Calculated properties

## ordered Ge<sub>0.75</sub>Si<sub>0.25</sub>O<sub>2</sub> (Cmmm, No. 65)
DFT (LDA) results
electron effective mass m*: 0.26 m0

## Mg2Zn3O5 (Cm), +1.2% biaxial strain in the (001) plane
DFT (r2SCAN) results
electron effective mass m*: 0.27 m0

## Fe<sub>2</sub>BiLaO<sub>6</sub> (R3, No. 146)
DFT-PBE results
remark: doubtful
electron effective mass m*: 3.43 m0

## SnMgO<sub>2</sub> (P4mm, No. 99)
PBE+D3(BJ) results
electron effective mass m*: 0.51 m0

## HfZr3O8 (Pmm2), -1% biaxial strain in the (100) plane
DFT-PBEsol results
electron effective mass m*: 0.77 m0

## Cs3Na2Br5 (I4/mmm)
DFT-PBE results
electron effective mass m*: 0.41 m0

## AlSc<sub>2</sub>Ga<sub>3</sub>PN<sub>5</sub> (P3, No. 143), +4.5% biaxial strain in the (11-20) plane
DFT-PBEsol results
electron effective mass m*: 0.29 m0

## ScBi2AlO6 (R-3)
DFT-PBE results
remark: doubtful
electron effective mass m*: 0.53 m0

## chromium thiobromide, two-dimensional crystal
PW91 results
remark: doubtful
electron effective mass m*: 0.43 m0

## tetragonal strontium tin oxide
DFT-PBEsol results
electron effective mass m*: 0.29 m0

## Cd4S3Se (R3m)
PBE+SOC results
electron effective mass m*: 0.10 m0

## TiSi2GeO8 (P-1), at 12 GPa
DFT (r2SCAN) results
remark: doubtful
electron effective mass m*: 2.29 m0